DFT results

free pair of neutral hydrogen and lithium atoms, lowest-lying state found, measured from the free-atom dissociation limit by scalar-relativistic MP2 (remark: not checked against measurements) -> pair potential V(r) at r = 0.05 Å 691.7 eV, pair potential V(r) at r = 0.07 Å 451.4 eV, pair potential V(r) at r = 0.1 Å 277.1 eV, pair potential V(r) at r = 0.125 Å 199.7 eV, pair potential V(r) at r = 0.15 Å 150.8 eV, pair potential V(r) at r = 0.2 Å 94.73 eV
free pair of neutral strontium and cesium atoms, lowest-lying state found, measured from the free-atom dissociation limit by scalar-relativistic LDA (remark: not checked against measurements) -> pair potential V(r) at r = 2.4 Å 3.378 eV, pair potential V(r) at r = 2.6 Å 2.084 eV, pair potential V(r) at r = 2.8 Å 1.362 eV, pair potential V(r) at r = 3 Å 0.923 eV, pair potential V(r) at r = 3.25 Å 0.586 eV, pair potential V(r) at r = 3.5 Å 0.320 eV